Formula & Space group & System & experiment & Functional & Calculated electronic band gap [eV] \\
\hline
PbSi$_{3}$C$_{2}$Ge$_{2}$ & P$\bar{4}$m2 & - & - & HSE06 & 0.00 \\
Pb$_{2}$RbCsBr$_{6}$ & P4/mmm & sheared by +1.2% between the [110] and [001] axes & - & PBEsol & 1.42 \\
AlO & P4$_{1}$2$_{1}$2 & - & - & HSE06 & 4.12 \\
NiFe$_{4}$Ti$_{5}$ & P4/mmm & - & - & LDA+SOC & 0.00 \\
BeCd$_{3}$SeTe$_{3}$ & P3m1 & - & - & evGW0@r2SCAN & 1.72 \\
ZrPdF$_{6}$ & R$\bar{3}$ & under 1.5 GPa pressure & - & PBEsol+SOC & 0.00 \\
MnScAsO & P4/nmm & AFM ↑↓↑↓ & - & LDA & 0.00 \\
Ni$_{2}$Ir$_{4}$Ti$_{2}$B & I4/mmm & - & - & PBEsol & 0.00 \\
Si & R$\bar{3}$m & - & Si (crystalline, Fd-3m): band gap 1.1 eV & r²SCAN & 0.00 \\
SrPtCl6 & R-3m & on the lattice of SrPtBr6 & - & HSE06+D3 & 3.44 \\
Ga$_{3}$B$_{2}$SbN$_{3}$As$_{3}$ & P31m & under 3 GPa pressure & - & PBEsol & 0.00 \\
Hf$_{2}$Ga$_{2}$O$_{7}$ & C2/m & - & - & DD-RSH-CAM & 5.97 \\